Relaxed structures from a DFT study of C on P's site at the Ga core of the 30° Shockley partial in GaP (F-43m)

They can include metastable forms and reference structures, such as a clean host or a free molecule. Learned potentials proposed many of the starting structures, and made any amorphous part.

The defect in the perfect supercell (CGa288P287, charge +1), relaxed in r2SCAN:
576
Lattice="20.0321 -18.8864 0 20.0321 18.8864 0 0 0 15.4207" pbc="T T T"
P 20.028 -16.53 -0.001
Ga 22.253 -15.742 0
P 15.582 -13.384 -0.001
P 22.258 -13.379 0
Ga 17.806 -12.596 0
Ga 24.483 -12.59 0
P 11.131 -10.234 0
P 17.808 -10.232 0
P 24.487 -10.229 0
Ga 13.356 -9.447 0.001
Ga 20.033 -9.445 0.001
Ga 26.713 -9.438 -0.001
P 13.356 -7.083 0
P 20.035 -7.082 0.001
P 26.717 -7.079 -0.001
Ga 8.902 -6.298 0.001
Ga 15.582 -6.296 0.002
Ga 22.262 -6.297 0.002
P 8.902 -3.935 0
P 15.583 -3.932 0.001
P 22.266 -3.934 0.002
Ga 24.496 -3.153 0.001
Ga 4.444 -3.15 0
Ga 11.128 -3.148 0.001
Ga 17.81 -3.146 0.002
P 4.449 -0.787 -0.001
P 11.129 -0.784 0
P 17.808 -0.783 0.001
P 24.492 -0.79 0
Ga 6.674 0.001 0
Ga 13.354 0.004 0.001
Ga 20.036 0 0.002
P 6.677 2.364 0
P 13.354 2.367 0
P 20.034 2.363 0.001
P 26.715 2.353 0
Ga 22.262 3.145 0.001
Ga 28.944 3.132 0
Ga 8.901 3.154 0
Ga 15.579 3.156 0.001
P 8.905 5.517 0
P 15.577 5.52 0
P 22.259 5.508 0.001
P 28.939 5.499 0.001
Ga 11.128 6.311 -0.001
Ga 17.805 6.302 0.001
Ga 24.486 6.291 0.001
Ga 31.163 6.288 0.001
P 17.803 8.663 -0.001
P 24.484 8.654 0
Ga 20.028 9.446 0.001
Ga 26.71 9.437 0.001
P 20.027 11.807 -0.001
P 26.709 11.801 0
Ga 15.558 12.606 0.005
Ga 22.252 12.59 0
Ga 18.916 -15.743 1.927
P 18.92 -13.379 1.927
P 25.596 -13.377 1.928
Ga 14.469 -12.598 1.927
Ga 21.145 -12.592 1.928
P 14.469 -10.233 1.928
P 21.148 -10.229 1.928
P 27.824 -10.226 1.928
Ga 16.695 -9.446 1.928
Ga 23.374 -9.442 1.928
Ga 30.048 -9.431 1.927
P 10.017 -7.084 1.928
P 16.695 -7.082 1.928
P 23.377 -7.081 1.928
P 30.054 -7.073 1.92
Ga 12.242 -6.297 1.929
Ga 18.922 -6.295 1.929
Ga 25.605 -6.295 1.925
Ga 32.286 -6.282 1.916
P 5.56 -3.936 1.927
P 12.242 -3.933 1.928
P 18.924 -3.932 1.929
P 25.629 -3.934 1.918
P 32.266 -3.927 1.859
Ga 27.873 -3.16 1.896
Ga 34.49 -3.168 1.915
Ga 7.786 -3.149 1.928
Ga 14.469 -3.147 1.929
Ga 21.153 -3.149 1.93
P 1.106 -0.788 1.925
P 7.788 -0.786 1.927
P 14.468 -0.783 1.928
P 21.15 -0.787 1.929
P 27.836 -0.797 1.921
P 34.496 -0.796 1.919
Ga 3.331 -0.003 1.927
Ga 10.014 0.002 1.928
Ga 16.695 0.004 1.929
Ga 23.379 -0.005 1.928
Ga 30.074 -0.049 1.897
Ga 36.715 -0.008 1.925
P 30.06 2.329 1.917
P 3.336 2.36 1.927
P 10.015 2.366 1.927
P 16.693 2.367 1.928
P 23.375 2.358 1.928
P 36.725 2.357 1.926
Ga 5.561 3.148 1.928
Ga 25.603 3.139 1.928
Ga 32.276 3.134 1.924
Ga 12.24 3.156 1.928
Ga 18.921 3.15 1.929
P 12.24 5.519 1.926
P 18.918 5.512 1.928
P 25.6 5.503 1.928
P 32.276 5.5 1.927
Ga 7.789 6.3 1.928
Ga 14.461 6.318 1.922
Ga 21.145 6.295 1.929
Ga 27.826 6.286 1.929
P 14.456 8.685 1.913
P 21.144 8.657 1.928
P 27.824 8.65 1.928
Ga 23.369 9.441 1.929
Ga 30.049 9.438 1.929
Ga 16.686 9.452 1.926
P 16.687 11.811 1.924
P 23.368 11.803 1.927
Ga 18.909 12.595 1.926
Ga 25.594 12.587 1.928
P 18.892 14.955 1.911
Ga 21.122 15.736 1.921
P 28.947 -3.937 3.85
Ga 24.508 -3.153 3.849
Ga 31.176 -3.161 3.818
P 31.169 -0.798 3.849
Ga 33.392 -0.012 3.849
Ga 28.948 3.123 3.848
P 22.245 14.952 3.85
P 20.031 -16.526 3.855
Ga 22.256 -15.74 3.855
P 15.583 -13.38 3.855
P 22.258 -13.378 3.855
Ga 17.807 -12.593 3.855
Ga 24.483 -12.591 3.856
P 11.131 -10.235 3.855
P 17.809 -10.23 3.855
P 24.485 -10.229 3.856
Ga 13.356 -9.447 3.856
Ga 20.035 -9.443 3.856
Ga 26.711 -9.442 3.856
P 13.356 -7.083 3.856
P 20.037 -7.08 3.856
P 26.715 -7.081 3.855
Ga 8.901 -6.299 3.856
Ga 15.582 -6.296 3.857
Ga 22.264 -6.296 3.856
Ga 28.944 -6.298 3.85
P 8.9 -3.935 3.856
P 15.584 -3.932 3.857
P 22.274 -3.934 3.853
P 35.606 -3.933 3.852
Ga 4.441 -3.15 3.853
Ga 11.127 -3.148 3.856
Ga 17.811 -3.146 3.858
P 4.447 -0.788 3.854
P 11.128 -0.784 3.855
P 17.809 -0.782 3.857
P 24.495 -0.791 3.854
P 37.835 -0.788 3.853
Ga 6.673 -0.001 3.855
Ga 13.353 0.004 3.856
Ga 20.037 0 3.857
Ga 26.724 -0.013 3.851
P 6.675 2.361 3.855
P 13.353 2.368 3.855
P 20.034 2.363 3.857
P 26.718 2.351 3.853
P 33.39 2.354 3.853
Ga 8.9 3.15 3.856
Ga 22.262 3.145 3.857
Ga 35.613 3.142 3.854
Ga 15.578 3.158 3.854
P 8.902 5.512 3.856
P 15.575 5.523 3.851
P 22.259 5.508 3.856
P 28.942 5.492 3.852
Ga 11.126 6.302 3.856
Ga 17.803 6.301 3.856
Ga 24.486 6.29 3.857
Ga 31.164 6.286 3.855
P 11.127 8.663 3.855
P 17.802 8.662 3.854
P 24.484 8.653 3.856
Ga 20.027 9.446 3.855
Ga 26.71 9.436 3.857
Ga 13.352 9.453 3.854
P 13.351 11.812 3.853
P 20.027 11.807 3.853
P 26.709 11.8 3.856
Ga 15.577 12.593 3.855
Ga 22.252 12.591 3.855
Ga 17.797 15.736 3.853
Ga 20.026 18.884 3.855
Ga 18.918 -15.741 5.783
P 18.92 -13.378 5.783
P 25.596 -13.377 5.784
Ga 14.469 -12.596 5.783
Ga 21.145 -12.591 5.784
P 14.47 -10.231 5.783
P 21.147 -10.229 5.784
P 27.823 -10.228 5.784
Ga 16.696 -9.444 5.784
Ga 23.373 -9.443 5.784
P 10.016 -7.085 5.783
P 16.697 -7.081 5.783
P 23.376 -7.082 5.784
P 30.05 -7.079 5.784
Ga 12.242 -6.298 5.784
Ga 18.924 -6.294 5.784
Ga 25.604 -6.298 5.785
Ga 32.276 -6.291 5.784
P 5.556 -3.936 5.782
P 12.242 -3.933 5.783
P 18.93 -3.932 5.784
P 25.61 -3.936 5.784
P 32.27 -3.93 5.783
Ga 27.84 -3.156 5.785
Ga 34.496 -3.154 5.783
Ga 7.783 -3.15 5.783
Ga 14.468 -3.146 5.784
Ga 21.161 -3.149 5.785
P 1.109 -0.787 5.782
P 7.787 -0.787 5.783
P 14.468 -0.782 5.783
P 21.153 -0.787 5.784
P 27.832 -0.794 5.783
P 34.5 -0.79 5.782
Ga 3.334 -0.002 5.783
Ga 10.013 0.001 5.784
Ga 16.694 0.007 5.784
Ga 23.382 -0.007 5.785
Ga 30.06 -0.018 5.784
Ga 36.723 -0.005 5.783
P 30.056 2.348 5.783
P 3.337 2.361 5.783
P 10.014 2.364 5.783
P 16.691 2.371 5.784
P 23.377 2.357 5.783
P 36.726 2.359 5.783
Ga 5.562 3.148 5.784
Ga 25.606 3.137 5.784
Ga 32.279 3.137 5.783
Ga 12.239 3.153 5.784
Ga 18.919 3.151 5.784
P 12.239 5.515 5.784
P 18.917 5.513 5.784
P 25.601 5.501 5.783
P 32.277 5.503 5.783
Ga 7.789 6.298 5.784
Ga 14.464 6.304 5.785
Ga 21.144 6.296 5.784
Ga 27.829 6.279 5.784
P 27.826 8.645 5.783
P 14.463 8.665 5.784
P 21.142 8.659 5.783
Ga 10.016 9.447 5.785
Ga 16.689 9.447 5.784
Ga 23.368 9.442 5.784
Ga 30.049 9.437 5.783
P 16.691 11.808 5.783
P 23.367 11.804 5.783
Ga 18.915 12.592 5.784
Ga 25.593 12.588 5.783
P 18.913 14.954 5.782
Ga 21.137 15.737 5.783
P 20.031 -16.526 7.71
Ga 22.256 -15.74 7.711
P 15.583 -13.38 7.711
P 22.258 -13.378 7.711
Ga 17.808 -12.593 7.712
Ga 24.483 -12.591 7.712
P 11.131 -10.235 7.711
P 17.809 -10.23 7.711
P 24.485 -10.229 7.712
Ga 13.356 -9.447 7.711
Ga 20.035 -9.443 7.712
Ga 26.711 -9.442 7.713
P 13.356 -7.083 7.711
P 20.037 -7.08 7.712
P 26.715 -7.081 7.713
Ga 8.901 -6.298 7.711
Ga 15.582 -6.296 7.711
Ga 22.264 -6.296 7.713
Ga 28.943 -6.298 7.719
P 8.9 -3.935 7.71
P 15.584 -3.932 7.71
P 22.274 -3.934 7.715
P 28.947 -3.937 7.717
P 35.607 -3.933 7.713
Ga 24.508 -3.153 7.721
Ga 4.441 -3.15 7.713
Ga 11.127 -3.148 7.711
Ga 17.811 -3.146 7.711
P 4.447 -0.788 7.711
P 11.128 -0.784 7.711
P 17.809 -0.782 7.71
P 24.495 -0.791 7.713
P 31.169 -0.797 7.716
P 37.835 -0.788 7.712
Ga 6.673 -0.001 7.712
Ga 13.353 0.004 7.712
Ga 20.037 0 7.712
Ga 26.724 -0.013 7.717
Ga 33.392 -0.011 7.718
P 6.675 2.361 7.711
P 13.353 2.368 7.712
P 20.034 2.363 7.711
P 26.718 2.351 7.713
P 33.39 2.355 7.712
Ga 8.9 3.15 7.712
Ga 22.262 3.145 7.711
Ga 28.948 3.123 7.72
Ga 35.613 3.142 7.712
Ga 15.578 3.158 7.714
P 8.902 5.512 7.712
P 15.575 5.523 7.716
P 22.259 5.508 7.71
P 28.942 5.492 7.713
Ga 11.126 6.302 7.713
Ga 17.803 6.301 7.713
Ga 24.486 6.29 7.711
Ga 31.164 6.286 7.712
P 11.127 8.663 7.713
P 17.802 8.662 7.714
P 24.484 8.653 7.71
Ga 20.027 9.446 7.713
Ga 26.71 9.436 7.71
Ga 13.352 9.453 7.715
P 13.351 11.813 7.714
P 20.027 11.808 7.713
P 26.709 11.8 7.71
Ga 15.576 12.593 7.713
Ga 22.252 12.591 7.712
P 22.246 14.953 7.715
Ga 17.797 15.736 7.714
Ga 20.026 18.884 7.711
Ga 31.175 -3.161 7.75
Ga 18.916 -15.743 9.639
P 18.92 -13.379 9.639
P 25.596 -13.377 9.639
Ga 14.469 -12.598 9.64
Ga 21.145 -12.592 9.639
P 14.469 -10.233 9.639
P 21.148 -10.229 9.639
P 27.824 -10.226 9.64
Ga 16.695 -9.445 9.639
Ga 23.374 -9.442 9.641
Ga 30.048 -9.43 9.642
P 10.017 -7.084 9.638
P 16.696 -7.082 9.639
P 23.377 -7.08 9.64
P 30.054 -7.072 9.648
Ga 12.242 -6.297 9.639
Ga 18.922 -6.295 9.639
Ga 25.605 -6.295 9.644
P 5.561 -3.936 9.638
P 12.242 -3.933 9.638
P 18.924 -3.932 9.638
P 25.63 -3.934 9.65
Ga 7.786 -3.149 9.639
Ga 14.469 -3.146 9.639
Ga 21.153 -3.149 9.639
P 1.106 -0.788 9.64
P 7.788 -0.786 9.638
P 14.468 -0.783 9.638
P 21.15 -0.786 9.639
P 27.836 -0.797 9.645
P 34.496 -0.795 9.646
Ga 3.331 -0.003 9.639
Ga 10.014 0.003 9.639
Ga 16.695 0.004 9.639
Ga 23.379 -0.004 9.641
Ga 36.715 -0.008 9.641
P 30.06 2.328 9.648
P 3.336 2.36 9.639
P 10.015 2.366 9.639
P 16.693 2.368 9.639
P 23.375 2.358 9.638
P 36.725 2.357 9.639
Ga 5.561 3.148 9.639
Ga 25.603 3.139 9.64
Ga 32.276 3.134 9.642
Ga 12.24 3.156 9.64
Ga 18.921 3.15 9.639
P 12.24 5.519 9.642
P 18.918 5.513 9.639
P 25.6 5.503 9.638
P 32.276 5.501 9.639
Ga 7.789 6.3 9.64
Ga 14.461 6.319 9.646
Ga 21.145 6.296 9.639
Ga 27.826 6.286 9.638
P 21.144 8.657 9.638
P 27.824 8.65 9.637
Ga 23.37 9.441 9.638
Ga 30.049 9.438 9.638
Ga 16.686 9.453 9.642
P 16.687 11.811 9.643
P 23.368 11.803 9.638
Ga 18.909 12.595 9.641
Ga 25.594 12.588 9.638
Ga 21.122 15.736 9.645
Ga 32.286 -6.282 9.653
P 32.266 -3.926 9.708
Ga 27.874 -3.159 9.672
Ga 34.49 -3.167 9.652
Ga 30.074 -0.049 9.671
P 14.455 8.685 9.655
P 18.892 14.955 9.654
P 20.028 -16.53 11.566
Ga 22.253 -15.741 11.567
P 15.582 -13.383 11.567
P 22.258 -13.379 11.567
Ga 17.806 -12.595 11.567
Ga 24.483 -12.59 11.568
P 11.131 -10.233 11.565
P 17.808 -10.232 11.566
P 24.487 -10.229 11.568
Ga 13.356 -9.447 11.566
Ga 20.034 -9.444 11.567
Ga 26.713 -9.438 11.57
P 13.356 -7.083 11.566
P 20.035 -7.082 11.566
P 26.717 -7.079 11.569
Ga 8.902 -6.298 11.566
Ga 15.582 -6.296 11.567
Ga 22.262 -6.296 11.568
Ga 28.942 -6.283 11.586
P 8.902 -3.935 11.566
P 15.583 -3.932 11.566
P 22.266 -3.934 11.566
P 29.011 -3.929 11.597
P 35.549 -3.926 11.611
Ga 24.497 -3.153 11.568
Ga 4.444 -3.15 11.566
Ga 11.128 -3.148 11.566
Ga 17.81 -3.146 11.567
P 31.183 -0.859 11.595
P 4.449 -0.787 11.566
P 11.129 -0.784 11.566
P 17.808 -0.783 11.566
P 24.492 -0.79 11.567
P 37.827 -0.792 11.568
Ga 6.674 0.001 11.566
Ga 13.354 0.004 11.567
Ga 20.036 0 11.567
Ga 26.723 -0.012 11.573
Ga 33.378 -0.017 11.584
Ga 40.051 -0.007 11.568
P 6.677 2.364 11.566
P 13.354 2.367 11.567
P 20.034 2.363 11.566
P 26.715 2.353 11.566
P 33.389 2.352 11.567
Ga 22.262 3.146 11.567
Ga 28.944 3.133 11.567
Ga 35.61 3.137 11.569
Ga 8.901 3.154 11.568
Ga 15.579 3.156 11.567
P 8.905 5.517 11.567
P 15.578 5.52 11.568
P 22.259 5.508 11.566
P 28.939 5.499 11.565
Ga 11.128 6.312 11.569
Ga 17.805 6.302 11.568
Ga 24.486 6.291 11.566
Ga 31.163 6.288 11.566
P 11.13 8.674 11.57
P 17.803 8.663 11.568
P 24.484 8.654 11.565
Ga 20.028 9.446 11.567
Ga 26.71 9.437 11.566
Ga 13.34 9.499 11.587
P 20.027 11.807 11.567
P 26.709 11.801 11.565
P 13.327 11.865 11.612
Ga 15.557 12.607 11.563
Ga 22.252 12.59 11.567
P 22.25 14.952 11.566
Ga 17.75 15.732 11.586
Ga 31.32 -3.264 11.835
Ga 18.905 -15.755 13.494
P 18.915 -13.388 13.493
P 25.603 -13.369 13.494
Ga 14.469 -12.597 13.494
Ga 21.141 -12.597 13.494
P 14.469 -10.232 13.493
P 21.145 -10.234 13.494
P 27.842 -10.206 13.494
Ga 16.695 -9.445 13.494
Ga 23.371 -9.445 13.495
Ga 30.07 -9.389 13.495
P 10.017 -7.084 13.493
P 16.695 -7.082 13.494
P 23.373 -7.083 13.494
P 30.102 -7.022 13.494
Ga 12.242 -6.297 13.494
Ga 18.922 -6.295 13.495
Ga 25.6 -6.298 13.495
Ga 32.272 -5.966 13.495
P 5.561 -3.936 13.493
P 12.242 -3.933 13.493
P 18.924 -3.933 13.494
P 25.607 -3.936 13.494
C 32.276 -3.933 13.494
Ga 34.187 -3.26 13.494
Ga 27.843 -3.171 13.495
Ga 7.786 -3.149 13.494
Ga 14.469 -3.146 13.494
Ga 21.153 -3.149 13.495
P 34.466 -0.857 13.493
P 1.108 -0.788 13.493
P 7.789 -0.786 13.493
P 14.468 -0.783 13.494
P 21.149 -0.787 13.494
P 27.838 -0.799 13.493
Ga 3.333 -0.001 13.493
Ga 10.014 0.002 13.494
Ga 16.695 0.004 13.495
Ga 23.378 -0.005 13.495
Ga 30.074 -0.02 13.494
Ga 36.683 -0.043 13.493
P 30.054 2.349 13.493
P 36.712 2.334 13.493
P 3.339 2.363 13.493
P 10.015 2.366 13.494
P 16.693 2.368 13.494
P 23.375 2.358 13.494
Ga 25.603 3.14 13.494
Ga 32.276 3.138 13.494
Ga 5.564 3.153 13.494
Ga 12.24 3.155 13.495
Ga 18.92 3.15 13.495
P 12.241 5.519 13.494
P 18.919 5.512 13.494
P 25.599 5.504 13.493
P 32.276 5.504 13.493
Ga 7.797 6.315 13.495
Ga 14.463 6.313 13.495
Ga 21.145 6.296 13.494
Ga 27.826 6.286 13.494
P 14.462 8.676 13.494
P 21.144 8.658 13.493
P 27.824 8.65 13.493
Ga 23.369 9.441 13.494
Ga 30.049 9.438 13.494
Ga 16.687 9.458 13.495
P 16.68 11.816 13.493
P 23.369 11.803 13.493
Ga 18.904 12.592 13.494
Ga 25.594 12.588 13.494
P 18.904 14.953 13.493
Ga 21.129 15.737 13.493
Ga 31.319 -3.264 15.155
Ga 28.942 -6.284 15.405
P 29.01 -3.93 15.391
P 35.549 -3.926 15.375
P 31.182 -0.859 15.392
P 37.826 -0.793 15.417
Ga 26.722 -0.013 15.416
Ga 33.377 -0.018 15.403
Ga 40.051 -0.007 15.419
P 33.388 2.351 15.419
Ga 35.61 3.137 15.418
P 11.13 8.674 15.419
Ga 13.34 9.499 15.403
P 13.327 11.866 15.376
P 22.249 14.952 15.419
Ga 17.75 15.731 15.401
